Simulation summary

GGA-PBE predicts that Pb2K2PSb [P3m1, #156] has a lowest optical phonon frequency at Γ (imaginary shown as negative) of 26.85 cm^-1.
PET-MAD-S 1.6 (machine-learned potential) predicts that Y2O3 [R-3c] (on the lattice of In2O3) has a lowest optical phonon frequency at Γ (imaginary shown as negative) of 171.1 cm^-1.